Within HSE06, interstitial H next to interstitial N in monoclinic HfO2 (P21/c) (in its lowest form at each charge) (remark: not checked against measurements) is found to have a relaxation volume (charge +2, Fermi level at the valence band top) of 5.3 Å³, a relaxation volume (charge +2, Fermi level at the conduction band bottom) of 5.4 Å³, a slope of the formation energy with tensile biaxial strain in the (001) plane (charge +2, Fermi level at the valence band top) of -113 meV/% and a slope of the formation energy with tensile strain under uniaxial stress along [100] (charge +2, Fermi level at the valence band top) of 1 meV/%.

Within HSE06, a complex of O in an interstitial position and O in an interstitial position (O(i)–O(i)) in 4H-carborundum (P6_3mc) (in its lowest form at each charge) (remark: not checked against measurements) is found to have a relaxation volume (charge 0) of 16.1 Å³, a slope of the formation energy with tensile biaxial strain in the (001) plane (charge 0) of -369 meV/%, a slope of the formation energy with tensile strain under uniaxial stress along [100] (charge 0, minimum over orientations) of -171 meV/% and a slope of the formation energy with tensile strain under uniaxial stress along [100] (charge 0, maximum over orientations) of -96 meV/%.